Simulation summary

r2SCAN on HSE06 geometries gives a Ta_Al center in w-aluminium nitride (charge 0, spin 1, about C3v symmetry, nucleus: Al with 4 N at 1.86 to 1.90 Å, 3.19 Å from the atom with the most spin, mean of 6 alike) a ²⁷Al CQ of -1.84 MHz and a N↑ − N↓ in the atom's Voronoi cell of 0.014 electrons.
r2SCAN+rVV10 with HSE06 band edges gives a Ptᵢ center in Ge₄S₃Se (P-1) (ordered alloy) (remark: a lower state may be missing; spin-orbit coupling matters here, and is left out; less sure for a partly filled d or f shell; a charge may not be stable) a transition level ε(0/2+) measured from the VBM of 0.29 eV and a transition level ε(0/2+) measured down from the CBM of 1.33 eV.